compound & method & shortest Ge-H bond length (center to ligand) [Å] & longest Ge-H bond length, centre to ligand [Å] & coordination bond length Ge-O, central atom to ligand [Å] & intrinsic atomic orbital charge on the central Ge [e] & QTAIM charge on the central Ge [e] \\
\hline
gaseous GeH3(OiPr) & PBE0-D3(BJ) & 1.522 & 1.533 & 1.775 & 0.74 & 1.68 \\